Calculated properties

Formula & Case & Theory & Remark & Result \\
\hline
non-crystalline InGaZnO$_4$ & Ga atom (with a share of the trapped electrons; neighbours O at 1.88, 1.90, 2.05 and 2.16 Å; nearest metal Zn at 2.91 Å; 1.86 Å from the defect) at an O vacancy (charge 0; the missing O was bonded to 1 In, 1 Ga and 1 Zn; nearest metals Zn at 1.6 Å, Ga at 1.9 Å, In at 1.9 Å, Ga at 2.6 Å and Ga at 3.0 Å) & LAK ΔSCF on r2SCAN geometries & not checked against measurements; a learned potential made the glass & core-level Ga 2p binding-energy shift (relative to its element's mean in the defect-free film) -0.53 eV \\
non-crystalline Ga$_2$O$_3$ & nearest metal to an H on metal at an O vacancy holding one H (charge +1) & LAK ΔSCF on r2SCAN geometries & not checked against measurements; a learned potential made the glass; without the cell's charged background, about 0.2 eV higher per unit of positive charge; some sites include a lasting rearrangement of the glass & core-level Ga 2p binding-energy shift (relative to its element's mean in the defect-free film, mean over 12 sites where that is Ga) 0.19 eV; core-level Ga 2p binding-energy shift (relative to its element's mean in the defect-free film, lowest of 12 sites where that is Ga) -0.30 eV; core-level Ga 2p binding-energy shift (relative to its element's mean in the defect-free film, highest of 12 sites where that is Ga) 0.66 eV; core-level Ga 2p binding-energy shift (relative to its element's mean in the defect-free film, mean over the 5 sites where it's bonded to 3 O and 1 H) 0.08 eV; core-level Ga 2p binding-energy shift (relative to its element's mean in the defect-free film, mean over the 7 sites where it's bonded to 4 O and 1 H) 0.26 eV \\